When Dy$_{3}$CeK$_{3}$S$_{8}$ (space group R$\bar{3}$m, No. 166) is calculated with r2SCAN+rVV10, the nearest neighbours (Ce–S) is 2.73 Å, the nearest neighbours (Dy–S) is 2.74 Å and the nearest neighbours (K–S) is 3.18 Å.
We ran r2SCAN+rVV10 on ZnBa$_{2}$As$_{2}$ (space group Cmc2$_{1}$, No. 36) and found that its nearest neighbours (Zn–As) is 2.48 Å and its nearest neighbours (Ba–As) is 3.26 Å.